Computed values

Task: estimate the GGA-PBE result for CoInNi (No. 194) (pressure: 4 GPa).
Answer: calculated band gap E_g 0.00 eV

Q: What does r²SCAN give for C2SiTi (No. 160)?
A: The atomic volume is 11.7 A^3/atom.

Task: estimate the GGA-PBEsol result for a freestanding sheet of MoNbTe4 (biaxially strained in plane by -0.5%).
Answer: DOS near E_F (about ±0.2 eV) 0.335 states/eV per atom

Q: What does GGA-PBE give for Al3P2As (Imm2) (+2.4% biaxial strain in the (001) plane, other dimensions held)?
A: The strain energy is 12.88 meV per atom and the mean in-plane stress σ_∥ (positive = tensile) is 3.806 GPa.

Task: estimate the GGA-PBEsol result for BiI4Tl (No. 65).
Answer: direction-averaged hole mass m_h (harmonic mean) 0.406 m_0

Task: estimate the MACE-MPA-0 (machine-learned potential) result for Cd4HgS2Te3 (Cm) (+1% biaxial strain in the (100) plane).
Answer: atomic volume 32.6 A^3/atom

Task: estimate the LDA result for face-centered cubic Al (remark: doubtful: it includes the strain energy of another functional's geometry).
Answer: structural energy difference ΔE relative to the hcp phase -37.18 meV per atom

Q: What does SCAN give for N6Nb5Ti (No. 65)?
A: The DOS near E_F (about ±0.4 eV) is 0.467 states/eV per atom.